Computed values

| crystal | space group | system | functional | result |
|---|---|---|---|---|
| SrMg2Ag9 | R-3m, No. 166 | neutral strontium vacancy defect, 48 atoms/cell | r2SCAN | density of states within about 0.4 eV of the Fermi level 0.300 states/eV per atom |
| YRhAuAg | Pmmm, No. 47 | cadmium atom occupying a silver lattice site, site fraction 1/8 | r2SCAN+SOC | density of states within about 0.4 eV of the Fermi level 0.287 states/eV per atom |
| MnPdAu4Ni6 | Pmm2, No. 25 | - | r2SCAN | density of states within about 0.4 eV of the Fermi level 0.944 states/eV per atom; spin polarisation near the Fermi level -59.02 %; largest spin moment on one atom 3.741 μB |
| Y8Ir6CuAu | I4/mmm, No. 139 | - | BEEF-vdW | density of states within about 0.4 eV of the Fermi level 0.535 states/eV per atom; energy of mixing from Y4Ir3Au and Y4Ir3Cu in the P4/mmm structure 0.112 meV/atom |